Crystal & Symmetry & Case & Method & Remark & Result \\
\hline
Sr₂Bi₂O₇ & Imma, no. 74 & +0.5% isotropic strain within the (010) plane & MACE-MPA-0 (machine-learned potential) & - & atomic volume 15.9 A^3/atom \\
HfTiMnAu & P4mm, no. 99 & - & vdW-DF-cx & without LO-TO splitting & ω_max(Γ) 297 cm-1 \\
Be₃Hg₅S₆Se₂ & P3m1, no. 156 & - & PBEsol & without LO-TO splitting & ω_max(Γ) 623 cm-1 \\
ScNbO₄ & C2/m, no. 12 & - & r2SCAN & without LO-TO splitting & ω_max(Γ) 869 cm-1 \\
In₅As₃S₃ & Pmm2, no. 25 & - & PBEsol & - & G_VRH 13.68 GPa; Young's modulus (Voigt–Reuss–Hill average) 35.85 GPa; isotropic Poisson ratio (VRH) 0.311; polycrystalline longitudinal sound velocity 3.222 km s⁻¹; transverse acoustic velocity v_T in polycrystalline form 1.689 km s⁻¹; elastic-constant Debye temperature T_D 184.8 K \\
MgTiZn₂ & Fm3̄m, no. 225 & - & HSE06 & - & compression modulus 86 GPa \\
MoRuAu & Fmm2, no. 42 & - & LDA & - & N(E) within ~0.4 eV of E_F 0.803 states/eV per atom \\
LiZnH3 & R-3c & - & optB88-vdW & - & transverse acoustic velocity v_T in polycrystalline form 2.390 km s⁻¹; elastic-constant Debye temperature T_D 368.5 K \\